Simulation summary

Within HSE06+rVV10 on r²SCAN+rVV10 geometries, single Sr atom on freestanding monolayer 1H-MoS2 with a V_Mo defect (adatom at its adsorption site, supercell with 80 sheet atoms) is found to have a highest filled level relative to the vacuum (on the atom's side) of -4.85 eV and a lowest empty level relative to the vacuum (on the atom's side) of -4.01 eV.
Within HSE06+rVV10 on r²SCAN+rVV10 geometries, Cr single atom on a free-standing 1H-WSe2 monolayer with a single O-for-Se substitution in the top Se layer (adsorbed from above, 81-atom sheet supercell) is found to have a highest filled level relative to the vacuum (on the atom's side) of -4.00 eV and a lowest empty level relative to the vacuum (on the atom's side) of -3.58 eV.
single Au atom on unsupported 1H-phase MoSe2 monolayer with a Mo vacancy and three of the Se atoms bonded to it also missing, cut from the upper face (adsorbed from above, 77-atom sheet supercell) was studied in r²SCAN+rVV10, where its highest filled level relative to the vacuum (on the atom's side) equals -5.30 eV and its lowest empty level relative to the vacuum (on the atom's side) equals -4.82 eV.
Within r²SCAN+rVV10, a single Ir atom adsorbed on unsupported monolayer h-BN with an O-substituted B vacancy (3 rim sites occupied by O) (adatom at its adsorption site, supercell with 71 sheet atoms) is found to have a highest filled level relative to the vacuum (on the atom's side) of -4.65 eV and a lowest empty level relative to the vacuum (on the atom's side) of -3.20 eV.
Within r²SCAN+rVV10, one vanadium atom on an unsupported, defect-free monolayer of 1T-SnS2 (adatom at its adsorption site, supercell with 48 sheet atoms) (remark: the spin state depends on the k-mesh) is found to have a highest filled level relative to the vacuum (on the atom's side) of -5.25 eV and a lowest empty level relative to the vacuum (on the atom's side) of -5.04 eV.
Within HSE06+rVV10 on r²SCAN+rVV10 geometries, isolated Ga atom on defective free-standing ML 1H-MoS2 (one V_S, upper S sublayer) (adsorbed from above, 80-atom sheet supercell) is found to have a highest filled level relative to the vacuum (on the atom's side) of -5.77 eV and a lowest empty level relative to the vacuum (on the atom's side) of -4.65 eV.
Co adatom on a free-standing 1H-WSe2 monolayer with a V_Se2 column vacancy (top and bottom Se of the same column missing) (adatom at its adsorption site, supercell with 79 sheet atoms) was studied in r²SCAN+rVV10, where its highest filled level relative to the vacuum (on the atom's side) equals -4.87 eV and its lowest empty level relative to the vacuum (on the atom's side) equals -4.01 eV.
single Sc atom on a freestanding h-BN sheet, one layer thick, with a divacancy (adatom at its adsorption site, supercell with 70 sheet atoms) was studied in HSE06+rVV10 on r²SCAN+rVV10 geometries, where its highest filled level relative to the vacuum (on the atom's side) equals -3.34 eV and its lowest empty level relative to the vacuum (on the atom's side) equals -2.09 eV.